Computed values

Q: What does r2SCAN give for Ni₅Ir₂Ga intermetallic [Fmmm]?
A: The mean Bader charge on nickel atoms is 0.09 e, the mean Bader charge on iridium atoms is -0.49 e and the mean Bader charge on gallium atoms is 0.51 e.

Task: estimate the r²SCAN+U result for magnesium cobalt aluminum oxide (Mg₁₄CoAlO₁₆) [Pmmm].
Answer: mean Bader charge on magnesium atoms 1.74 e, mean Bader charge on cobalt atoms 0.68 e, mean Bader charge on aluminum atoms 2.57 e and mean Bader charge on oxygen atoms -1.73 e

Task: estimate the r²SCAN+rVV10 result for Hg₃O₂(SO₄) [P3₁21].
Answer: mean Bader charge on mercury atoms 1.13 e, mean Bader charge on sulfur atoms 4.04 e and mean Bader charge on oxygen atoms -1.24 e

Q: What does r2SCAN give for KNa₃(SeO₃)₂ [P3̄]?
A: The mean Bader charge on potassium atoms is 0.85 e, the mean Bader charge on sodium atoms is 0.89 e, the mean Bader charge on selenium atoms is 1.95 e and the mean Bader charge on oxygen atoms is -1.24 e.